Compound	Space group	Functional	Bulk elastic modulus [GPa]
monoclinic O8 Se2 Si1	C2/c	r2SCAN+rVV10	24
cubic In2 O7 V2	Fd$\bar{3}$m	r2SCAN+U	216
orthorhombic Bi1 S6 Sc3	Fdd2	r2SCAN+rVV10	55
trigonal Bi2 Sn2 Te5	P$\bar{3}$m1	r²SCAN	24
monoclinic Bi1 O2	C2/c	r²SCAN	79
hexagonal As1 Co2 Te2	P6$_{3}$/mmc	r2SCAN+rVV10	58
tetragonal Be2 Cu1 Ga1 Te4	I$\bar{4}$	r²SCAN	57
triclinic Ca4 Fe9 O17	P1	r2SCAN+U	145
monoclinic In1 O9 Ta3	P2$_{1}$/m	r2SCAN+rVV10	144
GdIn3	Pm-3m	r²SCAN	59
tetragonal La1 N5 Zr4	I4/m	r²SCAN	220
orthorhombic Au1 K1 Se1	Cmcm	r²SCAN	16
L10 MnAl	-	r²SCAN	97
rhombohedral Al1 Bi1 Cd1 Te1	R3m	r2SCAN+rVV10	44
orthorhombic Ir2 Mo1	Pnma	r²SCAN	350
orthorhombic Cu1 K1 Te3 Zr1	Pnma	r²SCAN	25